Simulation summary

cubic lutetium lead sulfide Lu3PbS4 (No. 221), at the lattice parameters of Lu3ScS4 | SevenNet-0 (machine-learned potential) | lowest optical phonon at the zone centre (negative if imaginary) 16.52 cm⁻¹
rutile SnO2 (P42/mnm), +2% biaxial strain in the (001) plane | DFT-PBEsol | lowest optical phonon at the zone centre (negative if imaginary) 118.5 cm⁻¹
cubic BaCl2 | DFT-PBE | lowest optical phonon at the zone centre (negative if imaginary) 114.8 cm⁻¹ | mean electronic relative permittivity 2.891 | long-wavelength refractive index (mean over directions) 1.700 | birefringence (extraordinary less ordinary index) 0.000 [lab value: BaCl2 (monoclinic): refractive index = 1.7361 (anisotropic crystal)]
tetragonal intermetallic FePdNi6 (No. 123) | EAM (force field) | lowest optical phonon at the zone centre (negative if imaginary) 129.2 cm⁻¹
tetragonal intermetallic ScCu2 (No. 139), P = 15 GPa | RPBE | lowest optical phonon at the zone centre (negative if imaginary) 197.3 cm⁻¹
rutile MgF2, -2.4% biaxial strain parallel to (001) | r2SCAN+D3(BJ) | lowest optical phonon at the zone centre (negative if imaginary) 49.00 cm⁻¹ | mean electronic relative permittivity 1.965 | long-wavelength refractive index (mean over directions) 1.402 | birefringence (extraordinary less ordinary index) 0.018 [lab value: unstrained MgF2 (P42/mnm): size of the birefringence = 0.012 (single crystal, at 589.3 nm); unstrained MgF2 (rutile, P42/mnm): electronic permittivity = 1.91, refractive index = 1.378]
monoclinic Ge2WO5 (No. 12) | PET-MAD-S 1.6 (machine-learned potential) | lowest optical phonon at the zone centre (negative if imaginary) 44.79 cm⁻¹
monoclinic magnesium cadmium zinc oxide Mg2CdZnO4 (No. 6), under biaxial strain of +1.6% in the (001) plane, other dimensions fixed | DFT-PBEsol | lowest optical phonon at the zone centre (negative if imaginary) 81.80 cm⁻¹
tetragonal niobium phosphide NbP (No. 109), +1.5% biaxial strain parallel to (001) | DFT-PBE | lowest optical phonon at the zone centre (negative if imaginary) 168.6 cm⁻¹
orthorhombic Ga3AlAs3Sb (No. 25) | GFN1-xTB (tight binding) | lowest optical phonon at the zone centre (negative if imaginary) 32.24 cm⁻¹
rhombohedral ordered Si0.5Ge0.5 (No. 166), +1% biaxial strain parallel to (0001) | GFN1-xTB (tight binding) | lowest optical phonon at the zone centre (negative if imaginary) 65.53 cm⁻¹
rutile MnF2 (No. 136), under biaxial strain of +3.6% in the (001) plane, other dimensions fixed | DFT-PBEsol (remark: not the ground state; doubtful) | lowest optical phonon at the zone centre (negative if imaginary) 86.28 cm⁻¹